Simulation summary

FeLa$_{2}$LiO$_{6}$ (space group R$\bar{3}$), S atom occupying an O lattice site ($\mathrm{S_{O}}$), 8.33% S-doped; DFT (PBEsol) (remark: not the ground state; doubtful); theoretical max. energy gap near E$_{F}$ 0.316 eV
InAl7N8 (space group Pm), C substituting for N (site 2 of 8), 1 in 16; DFT (PBEsol); ΔE$_{sub}$ 4.59 eV
Cd8S4SeTe3 (space group P1), neutral Se-on-S antisite (site 3 of 4), 32-atom cell; DFT (PBEsol); mean outward relaxation of the nearest neighbours around the defect 0.085 Å; displacement d$_{max}$ of the most displaced host atom 0.091 Å
ZnBaP$_{2}$O$_{7}$ (space group P$\bar{1}$), Hg atom occupying a Zn lattice site ($\mathrm{Hg_{Zn}}$), 1 out of 4; HSE06 hybrid DFT; ΔE$_{sub}$ 2.97 eV
Sb$_{2}$Se$_{2}$Te (space group R$\bar{3}$m), Mg atom occupying a Sb lattice site ($\mathrm{Mg_{Sb}}$), 1 out of 14; r2SCAN+D3(BJ) (remark: doubtful); ΔE$_{sub}$ -1.87 eV
D024 ZrPt3 (space group P63/mmc), (0001) surface, 16.2 Å film; HSE06 hybrid DFT; electron work function 5.01 eV
Zr2Rh2Ag (space group P4/mbm); r2SCAN+SOC; formation energy from the elements -0.63 eV/atom
Sn$_{5}$In$_{2}$ (space group Immm), (100) face, 8.5 Å thick film; r2SCAN meta-GGA; mean NN distance 3.038 Å; extent of the slab's atomic coordinates along the surface normal 7.617 Å; minimum interatomic distance 2.891 Å
ZnPt$_{2}$LaSi (space group P4/nmm), (100) face, 6.3 Å thick film; vdW-DF2; density of states N(E) averaged over approximately E$_{F}$ ± 0.2 eV 0.518 states/eV per atom
ScSr$_{2}$O$_{3}$Cl (space group P4/nmm), (100) face, 10.2 Å thick film; r2SCAN meta-GGA; surface energy σ 0.87 J/m2
Ca4IrCu (space group C2/c), (001) surface, 10.6 Å film; vdW-DF3-opt1; electron work function 2.87 eV
AlZnNi$_{4}$Zr$_{2}$ (space group P$\bar{3}$m1), (10$\bar{1}$0) face, 10.5 Å thick film; DFT-LDA; density of states N(E) averaged over approximately E$_{F}$ ± 0.2 eV 0.649 states/eV per atom
VScB$_{4}$ (space group P6/mmm), (11$\bar{2}$0) face, 9.1 Å thick film; DFT-LDA; density of states N(E) averaged over approximately E$_{F}$ ± 0.2 eV 0.335 states/eV per atom
Zn$_{8}$Ir$_{4}$Ca (space group I4/mmm); TPSS; density of states N(E) averaged over approximately E$_{F}$ ± 0.4 eV 0.383 states/eV per atom
Pb$_{7}$S$_{5}$Se$_{2}$ (space group P$\bar{1}$); r2SCAN meta-GGA (remark: doubtful); direction-averaged hole mass m$_{h}$ (harmonic mean) 0.148 m0
Mg3SnSSe3 (space group Cm); DFT (PBEsol); formation energy from the elements -1.05 eV/atom